| compound | space group | system | functional | remark | ²⁷Al Fermi contact coupling A$_{iso}$ [MHz] | b(²⁷Al) = (A$_{∥}$ − A$_{iso}$)/2 [MHz] |
|---|---|---|---|---|---|---|
| corundum (aluminum oxide) | - | Cl$_{\mathrm{O}}$–Ge$_{\mathrm{Al}}$, charge -1, spin 1/2, about C1 symmetry, nucleus: Al with 5 O at 1.80 to 1.99 Å and 1 Cl at 2.12 Å, 4.4 Å from the atom with the most spin | PBEsol on HSE06 geometries | the isotropic part lacks core polarization | 17.5 | 1.22 |
| wurtzite AlN | P63mc | Y on Al's site next to a vacancy of N, charge -2, spin 1/2, about Cs symmetry, nucleus: Al with 3 N at 1.93 to 1.98 Å, 2.8 Å from the atom with the most spin | DD-PBE0 on HSE06 geometries | the isotropic part lacks core polarization | -58.9 | -3.80 |